IrCo₃Ni₂ in P3̄m1 by PET-OMat-S (machine-learned potential) -> polycrystalline shear modulus in the Voigt-Reuss-Hill approximation 108.7 GPa, VRH Young's modulus 279.7 GPa, elastic tensor component C11 407.5 GPa, elastic tensor component C12 157.4 GPa, elastic tensor component C13 113.8 GPa, elastic tensor component C33 389.4 GPa
GePb2SiC3Sn in Pmm2 by MACE-MPA-0 (machine-learned potential) -> polycrystalline shear modulus in the Voigt-Reuss-Hill approximation 34.12 GPa, VRH Young's modulus 90.52 GPa, highest Γ-point phonon frequency of the simulation cell 577.9 cm⁻¹, E_mix (ref. GeSi₃C₃Sn and GePb₃C₃Sn, both Pmm2) 28.72 meV/atom, ν_VRH 0.327, polycrystalline longitudinal sound velocity 4.214 km/s
In6N5P in P3m1 by GFN1-xTB (tight binding) -> polycrystalline shear modulus in the Voigt-Reuss-Hill approximation 23.91 GPa, VRH Young's modulus 64.46 GPa, elastic tensor component C11 103.7 GPa, elastic tensor component C12 51.86 GPa, elastic tensor component C13 50.59 GPa, elastic tensor component C33 124.2 GPa
SnGe₃F₈ in C2 by PET-MAD-S 1.6 (machine-learned potential) -> polycrystalline shear modulus in the Voigt-Reuss-Hill approximation 6.67 GPa, VRH Young's modulus 17.32 GPa, highest Γ-point phonon frequency of the simulation cell 535.0 cm⁻¹, E_mix (ref. SnF₂ and GeF₂, both P41212) -7.193 meV/atom, ν_VRH 0.297, polycrystalline longitudinal sound velocity 2.389 km/s
Ga₄SbAs₃ in P4̄3m by PET-OMAD-S (machine-learned potential) -> polycrystalline shear modulus in the Voigt-Reuss-Hill approximation 35.58 GPa, VRH Young's modulus 89.15 GPa, E_mix (ref. GaSb and GaAs, both F4̄3m) 19.46 meV/atom
Ag2Cu2Al in R3m by MACE-MPA-0 (machine-learned potential) -> polycrystalline shear modulus in the Voigt-Reuss-Hill approximation 31.41 GPa, VRH Young's modulus 84.98 GPa, elastic tensor component C11 144.6 GPa, elastic tensor component C12 76.31 GPa, elastic tensor component C13 64.78 GPa, elastic tensor component C33 163.3 GPa
W2MoSi6 in C222 by SevenNet-l3i5 (machine-learned potential) -> polycrystalline shear modulus in the Voigt-Reuss-Hill approximation 76.33 GPa, VRH Young's modulus 204.2 GPa, ν_VRH 0.337, polycrystalline longitudinal sound velocity 6.024 km/s, polycrystalline transverse sound velocity 2.985 km/s, Debye temperature from elastic constants 417.7 K
SrCa₅SnGeO₂ in Amm2 by SevenNet-0 (machine-learned potential) -> polycrystalline shear modulus in the Voigt-Reuss-Hill approximation 30.20 GPa, VRH Young's modulus 76.14 GPa, highest Γ-point phonon frequency of the simulation cell 327.9 cm⁻¹, E_mix (ref. Sr₆SnGeO₂ and Ca₆SnGeO₂, both P4/mmm) 3.664 meV/atom, ν_VRH 0.261, polycrystalline longitudinal sound velocity 5.014 km/s
Mg₃ZnO₄ in P4̄3m by PET-MAD-S 1.6 (machine-learned potential) -> polycrystalline shear modulus in the Voigt-Reuss-Hill approximation 48.41 GPa, VRH Young's modulus 129.1 GPa, E_mix (ref. ZnO and MgO, both F4̄3m) -5.561 meV/atom
Hg₃Zn₃Se₃TeS₂ in P31m by Stillinger-Weber (force field) -> polycrystalline shear modulus in the Voigt-Reuss-Hill approximation 25.29 GPa, VRH Young's modulus 67.21 GPa, highest Γ-point phonon frequency of the simulation cell 419.1 cm⁻¹, E_mix (ref. HgZnSeTe and HgZnSeS, both P3m1) -5.420 meV/atom, ν_VRH 0.329, polycrystalline longitudinal sound velocity 3.836 km/s
Si₂SeS₃ in C2 by SevenNet-l3i5+D3(BJ) (machine-learned potential) -> polycrystalline shear modulus in the Voigt-Reuss-Hill approximation 18.69 GPa, VRH Young's modulus 45.87 GPa, highest Γ-point phonon frequency of the simulation cell 513.6 cm⁻¹, E_mix (ref. SiS₂ and SiSe₂, both I4̄2d) 5.303 meV/atom, ν_VRH 0.227, polycrystalline longitudinal sound velocity 4.286 km/s
rock-salt sodium hydride by PBE -> polycrystalline shear modulus in the Voigt-Reuss-Hill approximation 19.61 GPa, VRH Young's modulus 46.09 GPa, elastic tensor component C11 44.76 GPa, elastic tensor component C12 13.07 GPa, elastic tensor component C44 22.62 GPa, ν_VRH 0.175
Al4AsP2Sb in Amm2 by PET-MAD-S 1.6 (machine-learned potential) -> polycrystalline shear modulus in the Voigt-Reuss-Hill approximation 38.38 GPa, VRH Young's modulus 96.68 GPa, highest Γ-point phonon frequency of the simulation cell 408.2 cm⁻¹, E_mix (ref. Al₄As₃Sb and Al₄P₃Sb, both Amm2) -0.270 meV/atom, ν_VRH 0.260, theoretical Vickers hardness (Hv, empirical model) 5.795 GPa
Ca₂SeS in P4/mmm by vdW-DF-cx -> polycrystalline shear modulus in the Voigt-Reuss-Hill approximation 38.76 GPa, VRH Young's modulus 94.47 GPa, ν_VRH 0.219, polycrystalline longitudinal sound velocity 5.738 km/s, polycrystalline transverse sound velocity 3.443 km/s, Debye temperature from elastic constants 391.6 K
Rb2KAuO in P4/mmm by PBEsol -> polycrystalline shear modulus in the Voigt-Reuss-Hill approximation 11.10 GPa, VRH Young's modulus 28.04 GPa, highest Γ-point phonon frequency of the simulation cell 241.5 cm⁻¹, ν_VRH 0.264, polycrystalline longitudinal sound velocity 2.763 km/s, polycrystalline transverse sound velocity 1.565 km/s
CoAgAl₂ in P4/mmm by PET-OMat-S (machine-learned potential) -> polycrystalline shear modulus in the Voigt-Reuss-Hill approximation 50.26 GPa, VRH Young's modulus 131.7 GPa, elastic tensor component C11 188.3 GPa, elastic tensor component C12 92.01 GPa, elastic tensor component C13 95.51 GPa, elastic tensor component C33 124.2 GPa
PtPdGeSi in Pmn21 by PET-MAD-S 1.6 (machine-learned potential) -> polycrystalline shear modulus in the Voigt-Reuss-Hill approximation 58.41 GPa, VRH Young's modulus 154.6 GPa
Al3Ga3P2As3Sb in Cm by PET-MAD-S 1.6 (machine-learned potential) -> polycrystalline shear modulus in the Voigt-Reuss-Hill approximation 40.67 GPa, VRH Young's modulus 101.7 GPa, highest Γ-point phonon frequency of the simulation cell 392.2 cm⁻¹, E_mix (ref. Ga₆P₂As₃Sb and Al₆P₂As₃Sb, both Cm) -5.703 meV/atom, ν_VRH 0.250, theoretical Vickers hardness (Hv, empirical model) 6.142 GPa
Ca6SnGeO2 in Fm-3m by TPSS (remark: doubtful) -> polycrystalline shear modulus in the Voigt-Reuss-Hill approximation 48.04 GPa, VRH Young's modulus 112.9 GPa, ν_VRH 0.175, polycrystalline longitudinal sound velocity 5.890 km/s, polycrystalline transverse sound velocity 3.695 km/s, Debye temperature from elastic constants 433.1 K
Hf₄WC₅ in Immm by PET-MAD-S 1.6 (machine-learned potential) -> polycrystalline shear modulus in the Voigt-Reuss-Hill approximation 166.5 GPa, VRH Young's modulus 407.6 GPa, highest Γ-point phonon frequency of the simulation cell 644.0 cm⁻¹
Al3Sc4N7 in C2/m by PET-OMAD-S (machine-learned potential) -> polycrystalline shear modulus in the Voigt-Reuss-Hill approximation 153.6 GPa, VRH Young's modulus 373.5 GPa, highest Γ-point phonon frequency of the simulation cell 713.8 cm⁻¹
LiZn₅ in P6̄2m by PET-MAD-S 1.6 (machine-learned potential) -> polycrystalline shear modulus in the Voigt-Reuss-Hill approximation 42.11 GPa, VRH Young's modulus 104.7 GPa, highest Γ-point phonon frequency of the simulation cell 414.3 cm⁻¹, ν_VRH 0.243, polycrystalline longitudinal sound velocity 4.304 km/s, polycrystalline transverse sound velocity 2.508 km/s
Ti₇Nb₃Si₆ in P6̄2m by SevenNet-0 (machine-learned potential) -> polycrystalline shear modulus in the Voigt-Reuss-Hill approximation 53.41 GPa, VRH Young's modulus 142.9 GPa, elastic tensor component C11 257.7 GPa, elastic tensor component C12 126.9 GPa, elastic tensor component C13 95.74 GPa, elastic tensor component C33 190.9 GPa
HfZr2CN2 in Immm by PET-MAD-S 1.6 (machine-learned potential) -> polycrystalline shear modulus in the Voigt-Reuss-Hill approximation 152.4 GPa, VRH Young's modulus 366.4 GPa